Relaxed structures from a DFT study of AlAs (F-43m); under a constant hydrostatic pressure of 8 GPa, in shear on (111) along [11-2]

They can include metastable forms, forms that only their symmetry keeps from distorting, and reference structures, such as a clean host or a free molecule. Many lattices were held, and may come from another functional.

The crystal (AlAs), relaxed in r2SCAN with the lattice free, under a hydrostatic pressure of 8 GPa:
{"group": "F-43m", "cell": {"a": 5.512}, "sites": [["Al", "4a", 0, 0, 0], ["As", "4d", 0.25, 0.25, 0.75]]}

The crystal (AlAs), relaxed in r2SCAN with its shear strain held at 1.4% and its other strains free, under a hydrostatic pressure of 8 GPa:
{"group": "Cm", "cell": {"a": 6.719, "b": 3.906, "c": 3.92, "beta": 125.55}, "sites": [["Al", "2a", 0.4997, 0.5, 0.9994], ["As", "2a", 0.2503, 0.5, 0.2506]]}

The crystal (AlAs), relaxed in r2SCAN with its shear strain held at 3.5% and its other strains free, under a hydrostatic pressure of 8 GPa:
{"group": "Cm", "cell": {"a": 6.676, "b": 3.919, "c": 3.955, "beta": 126.03}, "sites": [["Al", "2a", 0.4991, 0.5, 0.9985], ["As", "2a", 0.2509, 0.5, 0.2515]]}

The crystal (AlAs), relaxed in r2SCAN with its shear strain held at 7% and its other strains free, under a hydrostatic pressure of 8 GPa:
{"group": "Cm", "cell": {"a": 6.608, "b": 3.942, "c": 4.012, "beta": 126.9}, "sites": [["Al", "2a", 0.4983, 0.5, 0.9973], ["As", "2a", 0.2517, 0.5, 0.2527]]}

The crystal (AlAs), relaxed in r2SCAN with its shear strain held at 10.5% and its other strains free, under a hydrostatic pressure of 8 GPa:
{"group": "Cm", "cell": {"a": 6.546, "b": 3.966, "c": 4.069, "beta": 127.86}, "sites": [["Al", "2a", 0.4973, 0.5, 0.9962], ["As", "2a", 0.2527, 0.5, 0.2538]]}

The crystal (AlAs), relaxed in r2SCAN with its shear strain held at 14% and its other strains free, under a hydrostatic pressure of 8 GPa:
{"group": "Cm", "cell": {"a": 6.488, "b": 3.992, "c": 4.126, "beta": 128.9}, "sites": [["Al", "2a", 0.4964, 0.5, 0.9953], ["As", "2a", 0.2536, 0.5, 0.2547]]}

The crystal (AlAs), relaxed in r2SCAN with its shear strain held at 17.5% and its other strains free, under a hydrostatic pressure of 8 GPa:
{"group": "Cm", "cell": {"a": 6.435, "b": 4.017, "c": 4.181, "beta": 129.99}, "sites": [["Al", "2a", 0.4953, 0.5, 0.9944], ["As", "2a", 0.2547, 0.5, 0.2556]]}

The crystal (AlAs), relaxed in r2SCAN with its shear strain held at 21% and its other strains free, under a hydrostatic pressure of 8 GPa:
{"group": "Cm", "cell": {"a": 6.385, "b": 4.042, "c": 4.236, "beta": 131.11}, "sites": [["Al", "2a", 0.4942, 0.5, 0.9934], ["As", "2a", 0.2558, 0.5, 0.2566]]}

The crystal (AlAs), relaxed in r2SCAN with its shear strain held at 24.5% and its other strains free, under a hydrostatic pressure of 8 GPa:
{"group": "Cm", "cell": {"a": 6.34, "b": 4.067, "c": 4.29, "beta": 132.26}, "sites": [["Al", "2a", 0.4929, 0.5, 0.9924], ["As", "2a", 0.2571, 0.5, 0.2576]]}

The crystal (AlAs), relaxed in r2SCAN with its shear strain held at 28% and its other strains free, under a hydrostatic pressure of 8 GPa:
{"group": "Cm", "cell": {"a": 6.299, "b": 4.087, "c": 4.345, "beta": 133.41}, "sites": [["Al", "2a", 0.4913, 0.5, 0.991], ["As", "2a", 0.2587, 0.5, 0.259]]}

The crystal (AlAs), relaxed in r2SCAN with its shear strain held at 35% and its other strains free, under a hydrostatic pressure of 8 GPa:
{"group": "Cm", "cell": {"a": 6.231, "b": 4.104, "c": 4.357, "beta": 134.26}, "sites": [["Al", "2a", 0.0001, 0, 0.0146], ["As", "2a", 0.4999, 0, 0.7354]]}

The crystal (AlAs), relaxed in r2SCAN with its shear strain held at 38.5% and its other strains free, under a hydrostatic pressure of 8 GPa:
{"group": "Cm", "cell": {"a": 6.194, "b": 4.102, "c": 4.252, "beta": 133.08}, "sites": [["Al", "2a", 0.0004, 0, 0.0189], ["As", "2a", 0.4996, 0, 0.7311]]}

The crystal (AlAs), relaxed in r2SCAN with its shear strain held at 31.5% and its other strains free, under a hydrostatic pressure of 8 GPa:
{"group": "Cm", "cell": {"a": 6.269, "b": 4.097, "c": 4.404, "beta": 134.57}, "sites": [["Al", "2a", 0.4887, 0.5, 0.9886], ["As", "2a", 0.2613, 0.5, 0.2614]]}

The crystal (AlAs), relaxed in r2SCAN with its shear strain held at 42% and its other strains free, under a hydrostatic pressure of 8 GPa:
{"group": "Cm", "cell": {"a": 6.165, "b": 4.09, "c": 4.152, "beta": 131.91}, "sites": [["Al", "2a", 0.0006, 0, 0.0246], ["As", "2a", 0.4994, 0, 0.7254]]}

The crystal (AlAs), relaxed in PBEsol with the lattice free, under a hydrostatic pressure of 8 GPa:
{"group": "F-43m", "cell": {"a": 5.505}, "sites": [["Al", "4a", 0, 0, 0], ["As", "4c", 0.25, 0.25, 0.25]]}

The crystal (AlAs), relaxed in PBEsol with its shear strain held at 1.4% and its other strains free, under a hydrostatic pressure of 8 GPa:
{"group": "Cm", "cell": {"a": 6.711, "b": 3.901, "c": 3.915, "beta": 125.56}, "sites": [["Al", "2a", 0.4997, 0.5, 0.9995], ["As", "2a", 0.2503, 0.5, 0.2505]]}

The crystal (AlAs), relaxed in PBEsol with its shear strain held at 3.5% and its other strains free, under a hydrostatic pressure of 8 GPa:
{"group": "Cm", "cell": {"a": 6.667, "b": 3.914, "c": 3.95, "beta": 126.03}, "sites": [["Al", "2a", 0.4991, 0.5, 0.9984], ["As", "2a", 0.2509, 0.5, 0.2516]]}

The crystal (AlAs), relaxed in PBEsol with its shear strain held at 7% and its other strains free, under a hydrostatic pressure of 8 GPa:
{"group": "Cm", "cell": {"a": 6.599, "b": 3.938, "c": 4.007, "beta": 126.91}, "sites": [["Al", "2a", 0.4982, 0.5, 0.9972], ["As", "2a", 0.2518, 0.5, 0.2528]]}

The crystal (AlAs), relaxed in PBEsol with its shear strain held at 10.5% and its other strains free, under a hydrostatic pressure of 8 GPa:
{"group": "Cm", "cell": {"a": 6.537, "b": 3.963, "c": 4.063, "beta": 127.9}, "sites": [["Al", "2a", 0.4972, 0.5, 0.9962], ["As", "2a", 0.2528, 0.5, 0.2538]]}

The crystal (AlAs), relaxed in PBEsol with its shear strain held at 14% and its other strains free, under a hydrostatic pressure of 8 GPa:
{"group": "Cm", "cell": {"a": 6.478, "b": 3.989, "c": 4.118, "beta": 128.94}, "sites": [["Al", "2a", 0.4963, 0.5, 0.9952], ["As", "2a", 0.2537, 0.5, 0.2548]]}

The crystal (AlAs), relaxed in PBEsol with its shear strain held at 17.5% and its other strains free, under a hydrostatic pressure of 8 GPa:
{"group": "Cm", "cell": {"a": 6.423, "b": 4.016, "c": 4.173, "beta": 130.04}, "sites": [["Al", "2a", 0.4952, 0.5, 0.9943], ["As", "2a", 0.2548, 0.5, 0.2557]]}

The crystal (AlAs), relaxed in PBEsol with its shear strain held at 21% and its other strains free, under a hydrostatic pressure of 8 GPa:
{"group": "Cm", "cell": {"a": 6.373, "b": 4.041, "c": 4.227, "beta": 131.16}, "sites": [["Al", "2a", 0.4939, 0.5, 0.9932], ["As", "2a", 0.2561, 0.5, 0.2568]]}

The crystal (AlAs), relaxed in PBEsol with its shear strain held at 28% and its other strains free, under a hydrostatic pressure of 8 GPa:
{"group": "Cm", "cell": {"a": 6.287, "b": 4.076, "c": 4.337, "beta": 133.45}, "sites": [["Al", "2a", 0.4899, 0.5, 0.9896], ["As", "2a", 0.2601, 0.5, 0.2604]]}

The crystal (AlAs), relaxed in PBEsol with its shear strain held at 24.5% and its other strains free, under a hydrostatic pressure of 8 GPa:
{"group": "Cm", "cell": {"a": 6.327, "b": 4.061, "c": 4.281, "beta": 132.3}, "sites": [["Al", "2a", 0.4922, 0.5, 0.9917], ["As", "2a", 0.2578, 0.5, 0.2583]]}

The crystal (AlAs), relaxed in RPBE with the lattice free, under a hydrostatic pressure of 8 GPa:
{"group": "F-43m", "cell": {"a": 5.577}, "sites": [["Al", "4a", 0, 0, 0], ["As", "4c", 0.25, 0.25, 0.25]]}

The crystal (AlAs), relaxed in RPBE with its shear strain held at 1.4% and its other strains free, under a hydrostatic pressure of 8 GPa:
{"group": "Cm", "cell": {"a": 6.8, "b": 3.952, "c": 3.967, "beta": 125.55}, "sites": [["Al", "2a", 0.4997, 0.5, 0.9994], ["As", "2a", 0.2503, 0.5, 0.2506]]}

The crystal (AlAs), relaxed in RPBE with its shear strain held at 3.5% and its other strains free, under a hydrostatic pressure of 8 GPa:
{"group": "Cm", "cell": {"a": 6.755, "b": 3.965, "c": 4.002, "beta": 126.01}, "sites": [["Al", "2a", 0.4991, 0.5, 0.9985], ["As", "2a", 0.2509, 0.5, 0.2515]]}

The crystal (AlAs), relaxed in RPBE with its shear strain held at 7% and its other strains free, under a hydrostatic pressure of 8 GPa:
{"group": "Cm", "cell": {"a": 6.687, "b": 3.988, "c": 4.06, "beta": 126.89}, "sites": [["Al", "2a", 0.4982, 0.5, 0.9972], ["As", "2a", 0.2518, 0.5, 0.2528]]}

The crystal (AlAs), relaxed in RPBE with its shear strain held at 10.5% and its other strains free, under a hydrostatic pressure of 8 GPa:
{"group": "Cm", "cell": {"a": 6.624, "b": 4.011, "c": 4.118, "beta": 127.85}, "sites": [["Al", "2a", 0.4973, 0.5, 0.9962], ["As", "2a", 0.2527, 0.5, 0.2538]]}

The crystal (AlAs), relaxed in RPBE with its shear strain held at 14% and its other strains free, under a hydrostatic pressure of 8 GPa:
{"group": "Cm", "cell": {"a": 6.566, "b": 4.037, "c": 4.175, "beta": 128.89}, "sites": [["Al", "2a", 0.4963, 0.5, 0.9952], ["As", "2a", 0.2537, 0.5, 0.2548]]}

The crystal (AlAs), relaxed in RPBE with its shear strain held at 17.5% and its other strains free, under a hydrostatic pressure of 8 GPa:
{"group": "Cm", "cell": {"a": 6.513, "b": 4.063, "c": 4.231, "beta": 130.0}, "sites": [["Al", "2a", 0.4953, 0.5, 0.9944], ["As", "2a", 0.2547, 0.5, 0.2556]]}

The crystal (AlAs), relaxed in RPBE with its shear strain held at 21% and its other strains free, under a hydrostatic pressure of 8 GPa:
{"group": "Cm", "cell": {"a": 6.462, "b": 4.088, "c": 4.286, "beta": 131.12}, "sites": [["Al", "2a", 0.4941, 0.5, 0.9934], ["As", "2a", 0.2559, 0.5, 0.2566]]}

The crystal (AlAs), relaxed in RPBE with its shear strain held at 24.5% and its other strains free, under a hydrostatic pressure of 8 GPa:
{"group": "Cm", "cell": {"a": 6.415, "b": 4.11, "c": 4.342, "beta": 132.25}, "sites": [["Al", "2a", 0.4927, 0.5, 0.9921], ["As", "2a", 0.2573, 0.5, 0.2579]]}

The crystal (AlAs), relaxed in RPBE with its shear strain held at 31.5% and its other strains free, under a hydrostatic pressure of 8 GPa:
{"group": "Cm", "cell": {"a": 6.342, "b": 4.138, "c": 4.455, "beta": 134.58}, "sites": [["Al", "2a", 0.488, 0.5, 0.988], ["As", "2a", 0.262, 0.5, 0.262]]}

The crystal (AlAs), relaxed in RPBE with its shear strain held at 28% and its other strains free, under a hydrostatic pressure of 8 GPa:
{"group": "Cm", "cell": {"a": 6.377, "b": 4.126, "c": 4.398, "beta": 133.41}, "sites": [["Al", "2a", 0.4906, 0.5, 0.9903], ["As", "2a", 0.2594, 0.5, 0.2597]]}
